crystal, symmetry, case, method, remark, result
AuCuSn₂, P3̄m1, -, GGA-PBEsol, -, lowest optical phonon at the zone centre (negative if imaginary) 85.73 cm⁻¹
Sn₂Ge₂P₂IBr, -, "2D sheet, -1.5% equibiaxial in-plane strain", GGA-PBE, doubtful, electron affinity 4.24 eV